1. monoclinic Al₅InPAs₅ in Pm, #6: WC (remark: doubtful: it includes the strain energy of another functional's geometry) energy of mixing from In6PAs5 and Al6PAs5 in the Pm structure 11.58 meV/atom
2. monoclinic Al₄In₂PAs₅ in Pm, #6: PBE+D3(BJ) (remark: doubtful: it includes the strain energy of another functional's geometry) energy of mixing from In6PAs5 and Al6PAs5 in the Pm structure 13.83 meV/atom